DFT results

V2Nb2S5Se3 in Pm, no. 6 (spins alternating (001) planes) was studied in HSE06+D3(BJ), where its magnetic moment per atom equals 0.01 μ_B/atom.

Within r2SCAN+D3(BJ), BiTe2I4 in P-1, no. 2 (remark: doubtful) is found to have a hole effective mass (harmonic mean over directions) of 0.857 m_0.